{"compound": "half-Heusler ScAuSn", "space_group": "F-43m", "method": "r2SCAN", "lowest zone-center optical phonon frequency (negative if imaginary) [cm⁻¹]": 150.4}
{"compound": "La2CoTi3O10", "space_group": "I-4m2, no. 119", "method": "PBE+U", "formation energy from the elements [eV per atom]": -3.38}
{"compound": "In2PSb", "space_group": "P-4m2, no. 115", "method": "RPBE", "electronic density of states near the Fermi level (within about 0.2 eV) [states/eV per atom]": 0.403}
{"compound": "Cd4S2SeTe", "space_group": "Pm", "method": "PBE", "hole effective mass (harmonic mean over directions) [m₀]": 0.195}
{"compound": "Si3Ge2Sn", "space_group": "P3m1", "system": "-0.5% biaxial strain in the (0001) plane", "method": "PET-MAD-S 1.6 (machine-learned potential)", "E_strained − E_unstrained [meV atom⁻¹]": 0.541, "average in-plane stress (tensile positive) [GPa]": -0.752}
{"compound": "Al5P2As3", "space_group": "Cm, no. 8", "method": "PET-OMat-S (machine-learned potential)", "isotropic shear modulus μ (Hill approximation) [GPa]": 41.97, "isotropic Young's modulus in the Voigt–Reuss–Hill (VRH) scheme [GPa]": 105.6}
{"compound": "CuCoPtNi", "space_group": "Pmmm, no. 47", "system": "under biaxial strain of +1.5% in the (100) plane, other dimensions fixed", "method": "PBEsol", "Fermi-level density of states [states/eV per atom]": 1.367, "⟨vF⟩ [10⁵ m/s]": 2.485, "spin polarization P close to the Fermi level [%]": -67.13, "largest local magnetic moment (spin contribution) [μ_B]": 1.822}
{"compound": "Cd2ZnTe3", "space_group": "Cmc21", "method": "bond-order (force field)", "cell volume per atom [Å3/atom]": 31.7}
{"compound": "Zr2Ni3Ge2Si2", "space_group": "Cmce, no. 64", "method": "PBE", "net spin moment [μB per atom]": 0.00}
{"compound": "In2PAs", "space_group": "P-4m2, no. 115", "system": "strained +2.4% in shear between [110] and [001]", "method": "GFN1-xTB (tight binding)", "E_strained − E_unstrained [meV atom⁻¹]": 1.129, "shearing stress (τ) [GPa]": 0.567}
{"compound": "Cs2TeBrF6", "space_group": "Fm-3m", "method": "PBEsol", "computed electronic band gap [eV]": 0.00}
{"compound": "HfTiAs2Br2", "system": "2D form, biaxial strain ε∥ = +4%", "method": "HSE06", "computed minimum direct band gap [eV]": 2.385}